DFT results

- a-InGaZnO (In:Ga:Zn = 5:1:6), O atom (bonded to 1 In and 3 Zn at 2.01 to 2.21 Å), defect-free quenched configuration #7: HSE06 on r²SCAN geometries (remark: such values missed their lab check; a learned potential made the glass) nuclear quadrupole coupling constant C_Q of ¹⁷O -2.07 MHz
- baddeleyite-type hafnium oxide, carbon dopant on an oxygen site next to a tantalum dopant on a hafnium site, charge -2, spin 1/2, on the O site with 4 Hf at a mean 2.20 Å, about C1 symmetry, nucleus: Ta with 1 C at 2.03 Å and 6 O at 2.08 to 2.28 Å, part of the defect and with the most spin: HSE06 Voronoi atomic spin population ρ 0.613 electrons, N$_s$↑ − N$_s$↓ in the atom's PAW sphere 0.071 electrons, net p-electron spin within the atom's projector augmented-wave sphere 0.001 electrons, N$_d$↑ − N$_d$↓ in the atom's PAW sphere 0.602 electrons, N$_f$↑ − N$_f$↓ in the atom's PAW sphere 0.001 electrons
- zincblende zinc selenide, phosphorus dopant on a selenium site, N↑ − N↓ equivalent to 1 μB at q = 0 and 0 μB at q = -1: r2SCAN (remark: depends on the cell's size; such values missed their lab check) emission FWHM at 0 K for electron capture in charge state 0 0.13 eV
- amorphous In-Ga-Zn oxide (In:Ga:Zn = 1:2:1), Zn atom (bonded to 4 O; 3.85 Å from the defect) at an O vacancy holding one H (charge +1; as H on metal; the missing O was bonded to 2 In and 1 Ga; nearest metals Ga at 1.9 Å, In at 2.3 Å, In at 2.3 Å, Zn at 3.0 Å and In at 3.7 Å): LAK on r²SCAN geometries (remark: such values missed their lab check; a learned potential made the glass) ⁶⁷Zn NMR quadrupolar coupling parameter C_Q 18.5 MHz
- a-InGaZnO (In:Ga:Zn = 3:1:1), O atom (bonded to 1 In, 1 Ga and 1 Zn; 3.37 Å from the defect) at interstitial H (charge -1; as a hydroxyl; nearest metals Zn at 2.3 Å, In at 2.4 Å, In at 2.5 Å, In at 3.0 Å and In at 3.2 Å): LAK on r²SCAN geometries (remark: such values missed their lab check; a learned potential made the glass; it may ionize in a larger cell; metals trap two of the electrons, and in HSE06 such forms are almost never as stable as charge +1) nuclear quadrupole coupling constant C_Q of ¹⁷O 5.38 MHz
- Co on Mo(110)-supported pseudomorphic bilayer W (one adatom): PBEsol (remark: the same calculation in r2SCAN+rVV10 missed its lab check on metal adatoms; functionals disagree on its spin; the added element's arrangement is assumed) adatom adsorption energy E$_{ads}$ (gas-phase atom as zero, negative if bound) -5.418 eV
- a-In-Ga-O (cation ratio In:Ga = 1:2), O atom (bonded to 1 In and 2 Ga at 1.78 to 2.25 Å), defect-free quenched configuration #4: HSE06 on r²SCAN geometries (remark: such values missed their lab check; a learned potential made the glass) nuclear quadrupole coupling constant C_Q of ¹⁷O 4.92 MHz
- the reaction O2* → 2 O* on Ir(100): harmonic transition-state theory on r²SCAN+rVV10//rev-vdW-DF2 (remark: the same calculation in rev-vdW-DF2 missed its lab check on barriers; it probably has a faster way to split) log10 of the rate constant of the forward reaction in s⁻¹ at 200 °C 11.7, log10 of the rate constant of the forward reaction in s⁻¹ at 300 °C 11.9, log10 of the rate constant of the forward reaction in s⁻¹ at 400 °C 12.1, log10 of the site-normalized backward rate constant in s⁻¹ at unit coverages, 300 °C -9.3, log₁₀ of the surface reaction probability per collision from the gas phase at 300 °C 0.0